Calculated properties

1. TiCoPtGa in R3m: PBEsol+DMFT largest persistent d-electron local moment in the paramagnet 1.261 Bohr magnetons, instantaneous d-shell moment (maximum over sites) 1.668 Bohr magnetons
2. CaRh2B2 in Fddd, (010) surface, 4.6 Å film: DFT-HSE06 (remark: doubtful: it includes the strain energy of another functional's geometry) surface energy 1.75 J m⁻²
3. ordered NaBr₀.₂I₀.₈ in I4/mmm: DFT (LDA) (remark: doubtful: it includes the strain energy of another functional's geometry) formation energy per atom -1.62 eV per atom
4. In4GaAs4Sb in Cm, (010) surface, 4.3 Å film: DFT (LDA) (remark: doubtful: it includes the strain energy of another functional's geometry) surface energy 0.54 J m⁻²
5. Sr₅Al₅Sn in P6̄m2, Pb dopant on an Al site (3-fold site), 1 out of 20: r2SCAN+SOC substitutional energy -0.58 eV
6. Ti₄CoIr₃As₄ in P4̄3m: SevenNet-l3i5+D3(BJ) (machine-learned potential) cell volume per atom 16.7 Å^3/atom
7. ordered Ga₂.₅Al₀.₅NAs₂ in Cm, S dopant on a N site (site 1 of 2), 1 out of 6: DFT-r2SCAN substitutional energy -1.00 eV
8. TiAl in R3̄m, (0001)-oriented surface, 9.1 Å thick layer: DFT-r2SCAN work function 4.42 eV